Simulation summary

| Crystal | System | Method | Remark | ΔE$_{seg}$ for the most stable segregation site, bulk Ru substitutional reference (negative = attractive) [eV] |
|---|---|---|---|---|
| Si-doped (10$\bar{1}$1)[1$\bar{2}$10] symmetric tilt GB in hcp Ru | 1 solute atom per 0.66 nm² | RPBE | the same calculation in r2SCAN missed its lab check | -0.78 |